First-principles data

formula & space group & method & result \\
\hline
Y$_4$GeSbTe$_2$ & P2/m & r2SCAN+rVV10 & DOS-weighted average of E − E$_F$ over occupied Sb 5s states -9.88 eV; Sb 5p electron count per atom (filled states) 3.9; DOS-weighted average of E − E$_F$ over occupied Sb 5p states -2.91 eV; Te 5s electron count per atom (filled states) 1.6; DOS-weighted average of E − E$_F$ over occupied Te 5s states -12.42 eV; Te 5p electron count per atom (filled states) 4.6 \\
AuSnTe4 & P2/m & r2SCAN+rVV10 & DOS-weighted average of E − E$_F$ over occupied Te 5s states -11.56 eV; Te 5p electron count per atom (filled states) 4.2; DOS-weighted average of E − E$_F$ over occupied Te 5p states -3.07 eV \\
Y$_3$ScAs$_4$ & Cmmm & r²SCAN & DOS-weighted average of E − E$_F$ over occupied As 4p states -2.36 eV \\
Ca2Pd4GaAs3 & P-4m2 & r²SCAN & DOS-weighted average of E − E$_F$ over occupied As 4s states -11.55 eV; As 4p electron count per atom (filled states) 3.8; DOS-weighted average of E − E$_F$ over occupied As 4p states -3.76 eV \\
ErPdAs & Pnma & r²SCAN & DOS-weighted average of E − E$_F$ over occupied As 4p states -4.04 eV \\
K2Cu4Am4S9 & C2/m & r²SCAN & DOS-weighted average of E − E$_F$ over occupied Am 5f states -0.75 eV; S 3p electron count per atom (filled states) 4.7; DOS-weighted average of E − E$_F$ over occupied S 3p states -3.32 eV \\
Ce$_3$NiS$_6$ & Cmc2$_1$ & r²SCAN & DOS-weighted average of E − E$_F$ over occupied S 3p states -2.78 eV \\
Ba$_2$CuZrS$_5$ & Cmc2$_1$ & r2SCAN+rVV10 & DOS-weighted average of E − E$_F$ over occupied S 3p states -2.36 eV \\
Sn4AsTeSe2 & P2/m & r2SCAN+rVV10 & DOS-weighted average of E − E$_F$ over occupied Se 4p states -3.28 eV \\
FrYbCdTe$_3$ & Cmcm & r2SCAN+rVV10 & DOS-weighted average of E − E$_F$ over occupied Te 5s states -10.34 eV; Te 5p electron count per atom (filled states) 4.8; DOS-weighted average of E − E$_F$ over occupied Te 5p states -1.61 eV \\
GaNb$_2$Te$_4$ & C2/m & r2SCAN+rVV10 & DOS-weighted average of E − E$_F$ over occupied Te 5s states -11.38 eV; Te 5p electron count per atom (filled states) 4.2; DOS-weighted average of E − E$_F$ over occupied Te 5p states -3.02 eV \\
AsTeSe3 & P21/m & r2SCAN+rVV10 & DOS-weighted average of E − E$_F$ over occupied Te 5p states -4.04 eV; Se 4p electron count per atom (filled states) 4.3; DOS-weighted average of E − E$_F$ over occupied Se 4p states -3.04 eV \\
La$_4$Bi$_2$PSe & P2/m & r2SCAN+rVV10 & DOS-weighted average of E − E$_F$ over occupied Bi 6p states -2.03 eV; P 3p electron count per atom (filled states) 3.9; DOS-weighted average of E − E$_F$ over occupied P 3p states -2.62 eV; Se 4p electron count per atom (filled states) 4.5; DOS-weighted average of E − E$_F$ over occupied Se 4p states -4.22 eV \\
YbNi$_4$As$_2$ & P4$_2$/mnm & r²SCAN & DOS-weighted average of E − E$_F$ over occupied As 4s states -12.38 eV; As 4p electron count per atom (filled states) 3.8; DOS-weighted average of E − E$_F$ over occupied As 4p states -4.69 eV \\
Nb$_2$WSe$_2$S$_4$ & Cm & r2SCAN+rVV10 & DOS-weighted average of E − E$_F$ over occupied S 3p states -3.16 eV \\
Ag$_3$Bi$_2$GeTe$_6$ & C2/m & r2SCAN+rVV10 & DOS-weighted average of E − E$_F$ over occupied Ge 4s states -7.47 eV; Ge 4p electron count per atom (filled states) 2.2; Te 5s electron count per atom (filled states) 1.8; DOS-weighted average of E − E$_F$ over occupied Te 5s states -11.15 eV; Te 5p electron count per atom (filled states) 4.4; DOS-weighted average of E − E$_F$ over occupied Te 5p states -2.74 eV \\
Ag$_2$PbRuBr$_8$ & P2/m & r2SCAN+rVV10 & DOS-weighted average of E − E$_F$ over occupied Ru 4d states -2.74 eV; Br 4p electron count per atom (filled states) 5.3; DOS-weighted average of E − E$_F$ over occupied Br 4p states -2.79 eV \\
Pa$_2$NiC$_2$ & I4/mmm & r²SCAN & DOS-weighted average of E − E$_F$ over occupied C 2p states -2.97 eV \\
EuCdBi2 & I4/mmm & r2SCAN+rVV10 & DOS-weighted average of E − E$_F$ over occupied Bi 6s states -11.01 eV; Bi 6p electron count per atom (filled states) 3.6; DOS-weighted average of E − E$_F$ over occupied Bi 6p states -2.54 eV \\
K$_4$Ce$_3$InSe$_8$ & R-3m & r2SCAN+rVV10 & DOS-weighted average of E − E$_F$ over occupied In 5s states -6.08 eV; In 5p electron count per atom (filled states) 1.5; Se 4p electron count per atom (filled states) 4.8; DOS-weighted average of E − E$_F$ over occupied Se 4p states -2.59 eV \\
La$_3$SnSb$_2$ & Immm & r2SCAN+rVV10 & DOS-weighted average of E − E$_F$ over occupied Sn 5p states -0.84 eV; Sb 5s electron count per atom (filled states) 1.5; DOS-weighted average of E − E$_F$ over occupied Sb 5s states -8.37 eV; Sb 5p electron count per atom (filled states) 3.8; DOS-weighted average of E − E$_F$ over occupied Sb 5p states -1.58 eV \\
LaMnCoP2 & I-4m2 & r²SCAN & DOS-weighted average of E − E$_F$ over occupied Co 3d states -2.39 eV; P 3p electron count per atom (filled states) 3.8; DOS-weighted average of E − E$_F$ over occupied P 3p states -4.12 eV \\
La$_5$Bi$_4$As & I4/mmm & r2SCAN+rVV10 & DOS-weighted average of E − E$_F$ over occupied Bi 6p states -1.65 eV; As 4s electron count per atom (filled states) 1.6; DOS-weighted average of E − E$_F$ over occupied As 4s states -9.80 eV; As 4p electron count per atom (filled states) 3.9; DOS-weighted average of E − E$_F$ over occupied As 4p states -1.82 eV \\
TiSiTe & P4/nmm & r2SCAN+rVV10 & DOS-weighted average of E − E$_F$ over occupied Te 5p states -3.07 eV \\
GaTi$_4$Se$_8$ & F-43m & r²SCAN & DOS-weighted average of E − E$_F$ over occupied Se 4p states -3.34 eV \\
Zr$_6$C$_4$Sb & Cmcm & r²SCAN & DOS-weighted average of E − E$_F$ over occupied Sb 5p states -3.70 eV \\
In5Bi6 & Immm & r2SCAN+rVV10 & DOS-weighted average of E − E$_F$ over occupied Bi 6p states -2.68 eV \\
Sn$_4$As$_3$Se & Cmmm & r2SCAN+rVV10 & DOS-weighted average of E − E$_F$ over occupied As 4p states -3.34 eV; Se 4p electron count per atom (filled states) 4.4; DOS-weighted average of E − E$_F$ over occupied Se 4p states -3.70 eV \\
Y$_4$GeSbSe$_2$ & P2/m & r2SCAN+rVV10 & DOS-weighted average of E − E$_F$ over occupied Sb 5s states -9.89 eV; Sb 5p electron count per atom (filled states) 3.9; DOS-weighted average of E − E$_F$ over occupied Sb 5p states -2.87 eV; Se 4p electron count per atom (filled states) 4.7; DOS-weighted average of E − E$_F$ over occupied Se 4p states -4.71 eV \\
Fr2AgAmI6 & Fm-3m & r2SCAN+rVV10 & DOS-weighted average of E − E$_F$ over occupied I 5p states -2.02 eV \\
La$_3$Sb$_2$Te & Immm & r2SCAN+rVV10 & DOS-weighted average of E − E$_F$ over occupied Sb 5p states -2.35 eV; Te 5s electron count per atom (filled states) 1.6; DOS-weighted average of E − E$_F$ over occupied Te 5s states -12.01 eV; Te 5p electron count per atom (filled states) 4.4; DOS-weighted average of E − E$_F$ over occupied Te 5p states -3.77 eV \\
BaSr$_2$Al$_2$Sb$_4$ & C2/m & r2SCAN+rVV10 & DOS-weighted average of E − E$_F$ over occupied Sb 5p states -2.45 eV \\